Simulation summary

When CoNi3S4 (space group P-43m) is calculated with optB88-vdW+SOC, the average DOS within approximately ±0.2 eV of the Fermi level is 0.777 states/eV per atom, the largest on-site spin moment is 0.869 μ_B and the max. abs. orbital moment on a single atom is 0.006 μ_B.
We ran rSCAN on BaGa2SnO6 (space group P4/mmm) and found that its average DOS within approximately ±0.2 eV of the Fermi level is 0.307 states/eV per atom.
We ran PBEsol on HfAlGe (space group Cmcm) (-0.75% (001) biaxial strain) and found that its average DOS within approximately ±0.2 eV of the Fermi level is 0.438 states/eV per atom, its energy relative to the unstrained structure is 1.115 meV per atom and its avg. in-plane stress (+ = tension) is -1.156 GPa.
We ran r2SCAN+rVV10 on Pb3Te4 (space group R-3m) and found that its average DOS within approximately ±0.2 eV of the Fermi level is 0.639 states/eV per atom.